DFT results

1. dolomite-type barium titanium borate (space group R-3): r2SCAN with independent particles and HSE06's gap constringence 29.1, spread in the absorption edge across light polarizations 0.05 eV, high-frequency dielectric constant ε∞ in the independent-particle approximation 3.53, maximum theoretical power conversion efficiency (PCE) of a solar absorber layer 500 nm thick 0.0 %, optical absorption coefficient α at 589 nm 0.00 per μm
2. K2AgRhCl6 (space group P-3m1): r2SCAN+rVV10 with independent particles and HSE06's gap constringence 18.8, spread in the absorption edge across light polarizations 0.27 eV, high-frequency dielectric constant ε∞ in the independent-particle approximation 3.39, maximum theoretical power conversion efficiency (PCE) of a solar absorber layer 500 nm thick 3.3 %, optical absorption coefficient α at 589 nm 0.00 per μm
3. aluminium molybdate (Al2Mo3O12) (space group Pbcn): r2SCAN with independent particles and HSE06's gap constringence 28.2, spread in the absorption edge across light polarizations 0.06 eV, high-frequency dielectric constant ε∞ in the independent-particle approximation 3.55, maximum theoretical power conversion efficiency (PCE) of a solar absorber layer 500 nm thick 0.0 %, optical absorption coefficient α at 589 nm 0.00 per μm
4. ScAl3N4 (space group I-42m): r2SCAN with independent particles and HSE06's gap constringence 28.2, spread in the absorption edge across light polarizations 0.26 eV, high-frequency dielectric constant ε∞ in the independent-particle approximation 4.67, maximum theoretical power conversion efficiency (PCE) of a solar absorber layer 500 nm thick 0.0 %, optical absorption coefficient α at 589 nm 0.00 per μm
5. Sb2O3 (space group P212121): r2SCAN with independent particles and HSE06's gap constringence 15.8, spread in the absorption edge across light polarizations 0.06 eV, high-frequency dielectric constant ε∞ in the independent-particle approximation 5.17, maximum theoretical power conversion efficiency (PCE) of a solar absorber layer 500 nm thick 0.8 %, optical absorption coefficient α at 589 nm 0.00 per μm
6. yttrium heptatantalate (YTa7O19) (space group P-6c2): r2SCAN with independent particles and HSE06's gap constringence 29.4, spread in the absorption edge across light polarizations 0.21 eV, high-frequency dielectric constant ε∞ in the independent-particle approximation 4.62, maximum theoretical power conversion efficiency (PCE) of a solar absorber layer 500 nm thick 0.0 %, optical absorption coefficient α at 589 nm 0.00 per μm
7. Al8GeO14 (space group Pmc2_1): r2SCAN with independent particles and HSE06's gap constringence 61.4, spread in the absorption edge across light polarizations 0.65 eV, high-frequency dielectric constant ε∞ in the independent-particle approximation 2.62, maximum theoretical power conversion efficiency (PCE) of a solar absorber layer 500 nm thick 0.0 %, optical absorption coefficient α at 589 nm 0.00 per μm
8. perovskite lanthanum indium oxide: r2SCAN+rVV10 with independent particles and HSE06's gap constringence 35.4, spread in the absorption edge across light polarizations 0.13 eV, high-frequency dielectric constant ε∞ in the independent-particle approximation 4.19, maximum theoretical power conversion efficiency (PCE) of a solar absorber layer 500 nm thick 0.0 %, optical absorption coefficient α at 589 nm 0.00 per μm
9. InAlN2 (space group Pna2_1): r2SCAN+rVV10 with independent particles and HSE06's gap constringence 13.3, spread in the absorption edge across light polarizations 0.03 eV, high-frequency dielectric constant ε∞ in the independent-particle approximation 5.09, optical absorption coefficient α at 589 nm 0.00 per μm
10. zinc aluminate spinel (space group Fd-3m): r2SCAN with independent particles and HSE06's gap constringence 69.2, spread in the absorption edge across light polarizations 0.00 eV, high-frequency dielectric constant ε∞ in the independent-particle approximation 3.02, maximum theoretical power conversion efficiency (PCE) of a solar absorber layer 500 nm thick 0.0 %, optical absorption coefficient α at 589 nm 0.00 per μm
11. K3Mo2Br9 (space group P6_3/m): r2SCAN+U+rVV10 with independent particles and r2SCAN+U+rVV10's gap constringence 15.0, high-frequency dielectric constant ε∞ in the independent-particle approximation 3.82
12. CdZn2S3 (space group Cc): an independent-particle absorption spectrum (r2SCAN, shifted to HSE06's gap) constringence 14.4, absorption onset (α = 1 μm⁻¹) 2.90 eV, static birefringence Δn (IPA) 0.012, spread in the absorption edge across light polarizations 0.02 eV, long-wavelength refractive index (IPA) 2.29, high-frequency dielectric constant ε∞ in the independent-particle approximation 5.26
13. magnesium diazide (Mg(N3)2) (space group Fddd): r2SCAN with independent particles and HSE06's gap constringence 24.2, spread in the absorption edge across light polarizations 0.34 eV, high-frequency dielectric constant ε∞ in the independent-particle approximation 2.53, maximum theoretical power conversion efficiency (PCE) of a solar absorber layer 500 nm thick 0.0 %, optical absorption coefficient α at 589 nm 0.00 per μm
14. chalcopyrite copper aluminium disulphide: r2SCAN with independent particles and HSE06's gap constringence 17.3, spread in the absorption edge across light polarizations 0.18 eV, high-frequency dielectric constant ε∞ in the independent-particle approximation 5.52
15. rubidium lanthanum tungstate (RbLaW2O8) (space group C2/m): r2SCAN with independent particles and HSE06's gap constringence 32.0, spread in the absorption edge across light polarizations 0.14 eV, high-frequency dielectric constant ε∞ in the independent-particle approximation 4.03, maximum theoretical power conversion efficiency (PCE) of a solar absorber layer 500 nm thick 0.0 %, optical absorption coefficient α at 589 nm 0.00 per μm
16. Gd2TiO5 (space group Pnma): r2SCAN with independent particles and HSE06's gap constringence 36.9, spread in the absorption edge across light polarizations 0.27 eV, high-frequency dielectric constant ε∞ in the independent-particle approximation 4.04, maximum theoretical power conversion efficiency (PCE) of a solar absorber layer 30 nm thick 0.0 %, optical absorption coefficient α at 589 nm 0.00 per μm